compound; symmetry; system; theory; remark; result; experiment
Ag5Ti2F13; C2/m; +1.5% biaxial strain in the (001) plane, other dimensions held; PBE; doubtful; directional harmonic mean hole mass ⟨1/mh*⟩⁻¹ 5.188 m_e; -
WMoTe4; P-6m2, No. 187; -; rSCAN; doubtful; directional harmonic mean hole mass ⟨1/mh*⟩⁻¹ 0.543 m_e; -
YScAl2N4; Pmm2; -2.25% biaxial strain in the (100) plane; LAK; -; directional harmonic mean hole mass ⟨1/mh*⟩⁻¹ 0.549 m_e; -
SnGe3Si2N8; Pm; +4.5% shear strain between [001] and [010]; r2SCAN+rVV10; doubtful; directional harmonic mean hole mass ⟨1/mh*⟩⁻¹ 1.842 m_e; -
Al3B4N7; Cm, No. 8; at 2 GPa; vdW-DF-C09; -; directional harmonic mean hole mass ⟨1/mh*⟩⁻¹ 1.219 m_e; -
SnSi5C6; C2; at 20 GPa; GLLB-SC; -; directional harmonic mean hole mass ⟨1/mh*⟩⁻¹ 0.619 m_e; -
WMoSe4; -; 2D form, -0.5% biaxial strain in its plane; GLLB-SC; -; directional harmonic mean hole mass ⟨1/mh*⟩⁻¹ 0.544 m_e; -
tetragonal zirconia; -; -; PBE+U; doubtful; directional harmonic mean hole mass ⟨1/mh*⟩⁻¹ 1.488 m_e; -
HfZrGeSnO8; I-4, No. 82; -; mBJ; doubtful; directional harmonic mean hole mass ⟨1/mh*⟩⁻¹ 3.528 m_e; -
zirconium germanate (ZrGeO4); Pmn21, No. 31; +1.5% biaxial strain in the (100) plane; r2SCAN; -; "directional harmonic mean hole mass ⟨1/mh*⟩⁻¹ 1.886 m_e; E_strained − E_unstrained 5.323 meV atom⁻¹; avg. in-plane stress (+ = tension) 5.379 GPa"; -
K2ClBr; P4/mmm; at 3 GPa; PBE; -; directional harmonic mean hole mass ⟨1/mh*⟩⁻¹ 1.254 m_e; -
NbVO5; Cc, No. 9; +4.5% uniaxial strain along [001], other dimensions held; PBE; -; "directional harmonic mean hole mass ⟨1/mh*⟩⁻¹ 3.567 m_e; E_strained − E_unstrained 9.169 meV atom⁻¹; uniaxial stress (+ tensile, − compressive) 5.621 GPa"; -
CdMg3O4; P3m1, No. 156; -; PBE; -; directional harmonic mean hole mass ⟨1/mh*⟩⁻¹ 1.209 m_e; -
Li4SrSe2I2; P4/mmm; -1% uniaxial strain along [110]; PBEsol; -; "directional harmonic mean hole mass ⟨1/mh*⟩⁻¹ 0.662 m_e; E_strained − E_unstrained 0.379 meV atom⁻¹; uniaxial stress (+ tensile, − compressive) -0.448 GPa"; -
Sn5O6; P21/c, No. 14; +2.4% uniaxial strain along [001]; rev-vdW-DF2; -; "directional harmonic mean hole mass ⟨1/mh*⟩⁻¹ 0.807 m_e; E_strained − E_unstrained 1.876 meV atom⁻¹; uniaxial stress (+ tensile, − compressive) 1.527 GPa"; -
SrZnTe2; P3m1, No. 156; at 0.5 GPa; GLLB-SC; -; directional harmonic mean hole mass ⟨1/mh*⟩⁻¹ 0.640 m_e; -
Zr3TiO8; I-42m; +2% biaxial strain in the (110) plane; PBEsol; -; "directional harmonic mean hole mass ⟨1/mh*⟩⁻¹ 1.764 m_e; E_strained − E_unstrained 3.184 meV atom⁻¹; avg. in-plane stress (+ = tension) 2.800 GPa"; -
cubic perovskite yttrium orthoaluminate; Pm-3m, No. 221; -; LDA; -; directional harmonic mean hole mass ⟨1/mh*⟩⁻¹ 0.727 m_e; -
LiMgP; P4/nmm, No. 129; -; PBE; -; directional harmonic mean hole mass ⟨1/mh*⟩⁻¹ 0.569 m_e; -
Sc2AlBiO6; R3, No. 146; -; PBEsol; -; directional harmonic mean hole mass ⟨1/mh*⟩⁻¹ 2.627 m_e; -
LuBiSc2O6; P4/mmm, No. 123; -; PBE; doubtful; directional harmonic mean hole mass ⟨1/mh*⟩⁻¹ 0.889 m_e; -
Ba2HgGa2O6; R-3m, No. 166; -; PBE+D3; doubtful; directional harmonic mean hole mass ⟨1/mh*⟩⁻¹ 1.166 m_e; -
zinc-blende indium phosphide; -; -; PBE+SOC; -; directional harmonic mean hole mass ⟨1/mh*⟩⁻¹ 0.092 m_e; hole mass 0.64 m_e (weighted average)
InGa2AlS6; R3, No. 146; -; PBEsol; -; directional harmonic mean hole mass ⟨1/mh*⟩⁻¹ 0.602 m_e; -
HfZr3O8; P-4m2, No. 115; -0.8% biaxial strain in the (001) plane; PBE; -; "directional harmonic mean hole mass ⟨1/mh*⟩⁻¹ 1.243 m_e; E_strained − E_unstrained 2.537 meV atom⁻¹; avg. in-plane stress (+ = tension) -4.509 GPa"; -
InCu7O4; C2/m; +3.6% biaxial strain in the (001) plane; optB88-vdW; -; "directional harmonic mean hole mass ⟨1/mh*⟩⁻¹ 1.193 m_e; E_strained − E_unstrained 2.968 meV atom⁻¹; avg. in-plane stress (+ = tension) 1.033 GPa"; -
YAlN2; R-3m, No. 166; -; mBJ; -; directional harmonic mean hole mass ⟨1/mh*⟩⁻¹ 0.540 m_e; -
Mo4Se7S; -; 2D form; GFN1-xTB (tight binding); doubtful; directional harmonic mean hole mass ⟨1/mh*⟩⁻¹ 2.061 m_e; -
AgCuBr2; R3m, No. 160; +2.25% uniaxial strain along [0001], other dimensions held; PBE; -; "directional harmonic mean hole mass ⟨1/mh*⟩⁻¹ 0.518 m_e; E_strained − E_unstrained 2.308 meV atom⁻¹; uniaxial stress (+ tensile, − compressive) 1.288 GPa"; -
CdZnSn2O6; R3, No. 146; +2.4% shear strain between [0001] and [11-20]; PBE; doubtful; directional harmonic mean hole mass ⟨1/mh*⟩⁻¹ 2.564 m_e; -
SnSiO4; P63mc, No. 186; -; PBEsol; doubtful; directional harmonic mean hole mass ⟨1/mh*⟩⁻¹ 2.757 m_e; -
LuGaO3; I4/mcm, No. 140; -; PBE; doubtful; directional harmonic mean hole mass ⟨1/mh*⟩⁻¹ 1.855 m_e; -